Within r2SCAN+D3(BJ)-ATM+SOC, Ru substituting for Ta in trigonal K3HfTa2O9 (P-3m1, trigonal) (1 of 6 replaced) (remark: doubtful: it includes the strain energy of another functional's geometry) is found to have a substitution energy E_sub of 6.5 eV. AuCu3-type YTl3 (Pm-3m) was studied in OFR2, where its D(E) averaged from about 0.2 eV below to about 0.2 eV above EF equals 0.493 states/eV per atom and its Fermi-surface average of vF equals 6.650 10⁵ m/s. Within r2SCAN, cubic CaMnF6(001) surface (Fm-3m, cubic) (thickness t = 12.1 Å) is found to have an E_vac − E_VBM of 8.9 eV. triclinic TiMoSeTe3 (P-1, triclinic) was studied in LDA, where its D(E) averaged from about 0.4 eV below to about 0.4 eV above EF equals 0.680 states/eV per atom. Within PBEsol, S substituting for Br in monoclinic HfCl2Br2 (P2/c, monoclinic) (1 of 12 replaced) is found to have a total spin moment per cell of 1 Bohr magnetons and a maximum local spin moment of 0.836 Bohr magnetons. cubic Mn12SiGe3 (Pm-3m, cubic) was studied in r2SCAN (remark: doubtful: the cells may be in different spin or electronic states, so their differences needn't come from the stated change), where its net magnetic moment μ equals 1.8 μB per atom. trigonal YInSe3 (P3m1, trigonal) was studied in r2SCAN+D3(BJ), where its lattice parameter along the a axis equals 4.145 Å and its unit-cell parameter c equals 9.668 Å. Within HSE06+D3(BJ), Cl substituting for O (site 1 of 3) in orthorhombic V3O7 (Pmmn, orthorhombic) (1 of 28 replaced) is found to have a calculated occupied-unoccupied gap of 1.643 eV, a total spin moment per cell of 5 Bohr magnetons and a maximum local spin moment of 1.755 Bohr magnetons. monoclinic RbNa4I5(010) surface (C2/m, monoclinic) (thickness t = 9.3 Å) was studied in HSE06, where its mean nearest-neighbour distance equals 3.137 Å, its slab thickness between the outermost nuclei equals 7.685 Å and its min. internuclear distance equals 3.011 Å. Within LDA, trigonal In2BNP2 (P3m1, trigonal) is found to have a D(E) averaged from about 0.4 eV below to about 0.4 eV above EF of 0.107 states/eV per atom. hexagonal Ru3Co (P6_3/mmc, hexagonal) was studied in mBEEF, where its calculated energy gap equals 0.0 eV. Within HSE06, cubic Ti4As3 (I-43d, cubic) is found to have a D(E) averaged from about 0.4 eV below to about 0.4 eV above EF of 0.594 states/eV per atom.